DFT results

[MACE-MPA-0 (machine-learned potential)] KMgSb (No. 186), (10-10) slab, t_film = 8.3 Å: specific surface energy = 0.3 J m-2
[GGA-PBE] CdAl (No. 166), (10-10) slab, t_film = 6.0 Å (remark: doubtful: it includes the strain energy of another functional's geometry): specific surface energy = 0.5 J m-2
[r²SCAN] TiSiO4 (Pmc21), (010) surface, 15.3 Å film: specific surface energy = 1.4 J m-2
[PW91] TiNbSi2 (Immm), (100) surface, 5.4 Å film (remark: doubtful: it includes the strain energy of another functional's geometry): specific surface energy = 1.9 J m-2
[GGA-PBE] MgNiO2 (R-3m), (11-20) surface, 8.9 Å film (remark: doubtful: it includes the strain energy of another functional's geometry): specific surface energy = 2.1 J m-2
[MACE-MPA-0+D3(BJ) (machine-learned potential)] wurtzite GaSb, (10-10) slab, t_film = 3.8 Å: specific surface energy = 0.5 J m-2
[PET-MAD-S 1.6 (machine-learned potential)] Cs2SnI6 (Fm-3m), (111) surface, 6.7 Å film: specific surface energy = 0.1 J m-2
[GGA-PBE] TiMo (No. 65), (100) slab, t_film = 10.9 Å (remark: doubtful: it includes the strain energy of another functional's geometry): specific surface energy = 2.4 J m-2
[WC] Ge2N2O (No. 36), (010) slab, t_film = 11.7 Å (remark: doubtful: it includes the strain energy of another functional's geometry): specific surface energy = 1.5 J m-2
[r2SCAN+D3(BJ)-ATM] Si4CGe3 (No. 8), (010) slab, t_film = 9.2 Å (remark: doubtful: it includes the strain energy of another functional's geometry): specific surface energy = 1.2 J m-2
[GGA-PBEsol] HfMoN2 (No. 187), (11-20) slab, t_film = 6.0 Å: specific surface energy = 1.9 J m-2
[MACE-MPA-0 (machine-learned potential)] In2Ga3As5 (Imm2), (100) surface, 8.4 Å film: specific surface energy = 0.5 J m-2
[PET-MAD-S 1.6+D3(BJ) (machine-learned potential)] Ba2S3 (I41md), (110) surface, 8.6 Å film: specific surface energy = 0.6 J m-2
[GGA-PBE] c-BN, (110) slab, t_film = 6.4 Å: specific surface energy = 2.8 J m-2
[PET-OMat-S (machine-learned potential)] TiWO5 (No. 31), (100) slab, t_film = 3.8 Å: specific surface energy = 0.4 J m-2
[GGA-PBE] Sc4InN5 (C2/m), (100) surface, 13.8 Å film (remark: doubtful: it includes the strain energy of another functional's geometry): specific surface energy = 3.3 J m-2